Calculated properties

According to r²SCAN+U, NiRhAsO6 (P-31c) has a calculated band gap Eg of 0.0 eV.
At the r²SCAN+rVV10 level, La3IrS2 (I4/mmm) shows a per-atom electron population of the occupied La(5d) states of 2.0, a barycentre of the filled part of the La 5d band referenced to the Fermi energy of -3.27 eV, a per-atom electron population of the occupied La(4f) states of 0.2, a barycentre of the filled part of the La 4f band referenced to the Fermi energy of -2.64 eV, a per-atom electron population of the occupied Ir(5d) states of 8.0 and a barycentre of the filled part of the Ir 5d band referenced to the Fermi energy of -2.73 eV.
According to r2SCAN, La2Ni4In5 (Fmmm) has a plasma frequency of 3.32 eV, a root-mean-square Fermi velocity of 3.73 ×10⁵ m/s, a resistivity–mean free path product (ρλ) of 17.8 ×10⁻¹⁶ Ω m², a lowest Drude plasma frequency of 3.13 eV, a highest plasma frequency ωp in any direction of 3.57 eV and a figure of merit ρλ along the optimal transport axis of 16.0 ×10⁻¹⁶ Ω m².
At the HSE06 level, FeInO3 (Pnma) shows a calculated Eg (direct) of 3.42 eV.